Computed values

Q: What does PBE+D3(BJ) give for ordered W0.5Mo0.5SeTe in P-6m2 (-0.5% (0001) biaxial strain) (remark: doubtful)?
A: The static dielectric constant is 17.5.

Task: estimate the PBE0 result for InZnScO4 in R3m.
Answer: calculated smallest direct gap 4.228 eV